formula  space group  method  result
V2WMn3  P4/mmm  r²SCAN  total magnetic moment per atom 0.34 μB per atom
monoclinic Tl2Pb2O3  C2/c, No. 15  r²SCAN  average volume per atom 22.7 Å³ per atom
orthorhombic Rb2BeTe2  Ibam, No. 72  r²SCAN+rVV10  me* (DOS) 1.1 m0; effective conduction band density of states (300 K) 2.9e+19 per cm³; E_CB2 − E_CB1 0.33 eV; effective mass of a hole (m*h) 1.5 m0; mh* (DOS) 1.9 m0; Nv at room temperature 6.5e+19 per cm³
tetragonal Ra2Ca2P2O  I4/mmm, No. 139  r²SCAN+rVV10  ΔE_hull 0.0 meV/atom; atomization energy per atom 4.37 eV/atom; ρ 5.44 g cm⁻³; heat of formation with spin-orbit effects included -1.845 eV/atom